- (0001) surface of AlN, hydrogen-terminated away from the reaction site, reaction C2H5* + H* → C2H6(g) (recombinative desorption) at two neighbouring top atoms (Al-C2H5 and Al-H), 3/4 ML H, 1.00 nm² supercell: rev-vdW-DF2//r2SCAN+rVV10 (remark: not checked against measurements) ΔE to the non-interacting products (reaction energy) 2.49 eV